Formula, Symmetry, Functional, Remark, Formation energy [eV per atom]
orthorhombic Mg2ScSn3, "Cmmm, no. 65", r²SCAN, -, -0.29
trigonal Ta3Nb4C3N4, "P3m1, no. 156", HSE, doubtful: it includes the strain energy of another functional's geometry, -0.90